First-principles data

Within r²SCAN+rVV10, InYFr2I6 in Fm-3m, #225 is found to have a volume of 48.9 Å³ per atom.
Within r2SCAN meta-GGA, LiGdSeS in R3m is found to have an energy of formation of -1.99 eV per atom.